Calculated properties

Calculations on a neutral Se-on-Sn antisite in Pb2SnSeTe2 in P3m1 (24-atom cell) with PBEsol+SOC (remark: doubtful: the moment doesn't fit the electron count, so bands are partly filled on this k-mesh) yield a theoretical energy gap between occupied and unoccupied states of 0.000 eV.